First-principles data

Formula; Symmetry; System; Method; Remark; Result
wurtzite gallium mononitride; P6₃mc; Co in an interstitial position (Coᵢ), charge +1, spin 1, about C3v symmetry, nucleus: Ga with 4 N at 1.86 to 2.06 Å and 1 Co at 2.26 Å, 2.26 Å from the atom with the most spin, mean of 3 alike; PBEsol on HSE06 geometries; -; "quadrupole coupling eQVzz/h of ⁶⁹Ga -48.1 MHz; net spin on the atom (in its Voronoi cell) -0.005 electrons"
indium gallium zinc oxide (InGaZnO₄); P2/m; Sn substituting for Ga paired with a Zn monovacancy (Sn(Ga)–V(Zn)), Ga and Zn ordered in rows, charge 0, spin 1/2, about C1 symmetry, nucleus: Ga with 5 O at 1.86 to 2.18 Å, 4.46 Å from the atom with the most spin; r2SCAN on HSE06 geometries; this charge is never the stable one; "quadrupole coupling eQVzz/h of ⁶⁹Ga 14.6 MHz; net spin on the atom (in its Voronoi cell) 0.000 electrons"
monoclinic gallium sesquioxide; -; W substituting for Ga (W(Ga)), charge +2, spin 1/2, on the Ga site with 6 O at a mean 2.00 Å, about Cs symmetry, nucleus: Ga with 4 O at 1.82 to 1.89 Å, 3.38 Å from the atom with the most spin, mean of 2 alike; HSE06 hybrid DFT; -; "quadrupole coupling eQVzz/h of ⁶⁹Ga 25.2 MHz; field-gradient asymmetry η 0.11; net spin on the atom (in its Voronoi cell) 0.007 electrons; net s spin on the atom (in its PAW sphere) 0.004 electrons; net p spin on the atom (in its PAW sphere) 0.005 electrons; net d spin on the atom (in its PAW sphere) 0.001 electrons"